crystal; system; method; remark; log10 of the reaction rate per free site in s⁻¹ from the gas phase at 1 Torr and 25 °C; log10 of the reaction rate per free site in s⁻¹ from the gas phase at 1 Torr and 250 °C; log10 of the reaction rate per free site in s⁻¹ from the gas phase at 1 Torr and 600 °C; log10 k (k in s⁻¹, reaction from the adsorbed state, 25 °C); log10 k (k in s⁻¹, reaction from the adsorbed state, 250 °C); log10 k (k in s⁻¹, reaction from the adsorbed state, 600 °C)
Si(100)-(2×1):F with one F per dimer atom; "etch step (*Si)2(*SiF)CF + HF(g) → (*Si)(*SiF)CHF + *SiF (HF breaking the C-Si back bond; C in place of the reacting Si atom), simulation cell of 1.18 nm²"; transition-state theory on HSE06-D3(BJ)//r²SCAN+rVV10; r2SCAN+rVV10 missed its lab check on barriers; -22.6; -11.6; -5.7; -17.4; -4.6; 2.3